HSE06 run on TiNb₄ in #12, +1.6% [100] uniaxial strain, lateral dimensions fixed finished: density of electronic states g(E) within roughly 0.2 eV on either side of the Fermi level = 1.005 states/eV per atom, strain energy = 3.162 meV atom⁻¹, axial stress under uniaxial loading (tensile positive) = 3.695 GPa
r2SCAN run on La₂OsRhSi₄ in #38, uniaxial [100] strain of -1% finished: density of electronic states g(E) within roughly 0.2 eV on either side of the Fermi level = 0.397 states/eV per atom, strain energy = 1.177 meV atom⁻¹, axial stress under uniaxial loading (tensile positive) = -1.889 GPa
PBEsol run on Ca₂Ru₂N₃ in #12 finished: density of electronic states g(E) within roughly 0.2 eV on either side of the Fermi level = 0.669 states/eV per atom
r2SCAN+SOC run on Ti3V2C3N2 in I4/mmm, on the lattice of Hf3V2C3N2 finished: density of electronic states g(E) within roughly 0.2 eV on either side of the Fermi level = 0.547 states/eV per atom
SCAN run on Fe₂InS₂ in #139 finished: density of electronic states g(E) within roughly 0.2 eV on either side of the Fermi level = 0.327 states/eV per atom
HSE06 run on LiYbCd in #187 finished: density of electronic states g(E) within roughly 0.2 eV on either side of the Fermi level = 0.525 states/eV per atom
r2SCAN run on TiW2Se4Te2 in P3m1 finished: density of electronic states g(E) within roughly 0.2 eV on either side of the Fermi level = 0.294 states/eV per atom
MS-B86bl run on YSc₂As₃ in #139 finished: density of electronic states g(E) within roughly 0.2 eV on either side of the Fermi level = 0.105 states/eV per atom